Calculated properties

With PBEsol, we obtain for Bi1 Cs1 F6 Tl2 (space group R3) a VRH shear modulus G of 5.17 GPa, a Hill Young's modulus EH of 14.21 GPa, a single-crystal elastic constant C11 of 39.23 GPa, a single-crystal elastic constant C12 of 30.43 GPa and a single-crystal elastic constant C13 of 13.66 GPa.
With MACE-MPA-0 (machine-learned potential), we obtain for AgGeP2 (space group I-42d) a VRH shear modulus G of 19.95 GPa, a Hill Young's modulus EH of 53.88 GPa, a single-crystal elastic constant C11 of 76.97 GPa, a single-crystal elastic constant C12 of 58.35 GPa, a single-crystal elastic constant C13 of 49.26 GPa and a single-crystal elastic constant C33 of 74.66 GPa.